Simulation summary

compound	symmetry	case	functional	remark	formation energy above that of the most favorable Mg site, at the Ni-rich extreme where the formation energy of a native defect falls to zero [eV]	formation energy above that of the most favorable Mg site, at the Al-rich extreme where the formation energy of a native defect falls to zero [eV]	formation energy relative to the most stable Mg site, at the midpoint of the chemical potential range [eV]
Ni2Al3	P-3m1	Mg interstitial	DFT-PBEsol	not checked against measurements	0.21	0.00	0.00